Computed values

1. zincblende BN, Si atom occupying a B lattice site adjacent to a B-site vacancy, charge 0, spin 1, about Cs symmetry, nucleus: B with 4 N at 1.51 to 1.58 Å, 4.1 Å from the atom with the most spin, mean of 2 alike: HSE06 (remark: the sign means little, as η is near 1) quadrupole coupling eQVzz/h of ¹¹B 0.65 MHz, field-gradient asymmetry η 0.93